## wurtzite Al0.75Sc0.25N with Ge on 6.25% of the cation sites and compensating vacancies on 2.08% of the cation sites, stress-free, one quasi-random Al32Sc12Ge3N48 cell, single domain
LDA results
remark: not checked against measurements
elastic constant C11: 314 GPa
elastic constant C12: 148 GPa
elastic constant C13: 122 GPa
elastic constant C33: 225 GPa
elastic constant C44: 95 GPa

## polar orthorhombic (Pca21) ZrO2 with Mg on 9.38% of the cation sites and compensating vacancies on 4.69% of the O sites, stress-free, one quasi-random Zr29Mg3O61 cell, single domain, axis 1 the long one and 3 along the polarization as counted from fluorite
r2SCAN results
remark: not checked against measurements; a more distorted form of the stress-free polar phase is lower
elastic constant C11: 298 GPa
elastic constant C22: 364 GPa
elastic constant C33: 356 GPa
elastic constant C23: 119 GPa
elastic constant C13: 85 GPa
elastic constant C12: 117 GPa

## polar orthorhombic HfO₂ (space group 29) with cation-site Gd at 6.25% and compensating O vacancies on 1.56% of the O sublattice, one Hf₃₀Gd₂O₆₃ quasi-random supercell as a single-domain (111) film, equibiaxial strain of +2%, Voigt axes set with 1 on the long axis and 3 on the polarization vector counted from the fluorite structure
LDA results
remark: not checked against measurements
elastic constant C11: 342 GPa
elastic constant C22: 380 GPa
elastic constant C33: 376 GPa
elastic constant C23: 120 GPa
elastic constant C13: 102 GPa
elastic constant C12: 129 GPa

## magnesium-doped wurtzite ZnO (50% of cation sites), (0001) growth plane, +1% biaxial strain, one quasi-random Zn₂₄Mg₂₄O₄₈ simulation cell, free of domain walls
r2SCAN results
remark: not checked against measurements
elastic constant C11: 201 GPa
elastic constant C12: 111 GPa
elastic constant C13: 102 GPa
elastic constant C33: 158 GPa
elastic constant C44: 51 GPa